Simulation summary

formula  space group  system  theory  remark  formation energy [eV per atom]
ScZr₈  P6/mmm, No. 191  -  MACE-MPA-0 (machine-learned potential)  -  0.0
Hf8NiCo3  P4/mmm  -  PET-OMat-S (machine-learned potential)  -  -0.3
Pb₃Hg₂S₂Te₃  Cm, No. 8  -  PET-OMAD-S (machine-learned potential)  -  -0.3
Ti4Fe  I4/m  -  SevenNet-0 (machine-learned potential)  -  -0.1
In₂GaAlSb₂As₂  Cm, No. 8  -  LAK  doubtful: it includes the strain energy of another functional's geometry  -0.3
TiIrSi  P-62m  -  MS2  doubtful: it includes the strain energy of another functional's geometry  -0.9
HfTiFe₃Sb₂  Cm, No. 8  Cm-ordered  r²SCAN  -  -0.2
Ca2Au2Cd3  C2/m  -  PET-MAD-S 1.6 (machine-learned potential)  -  -0.6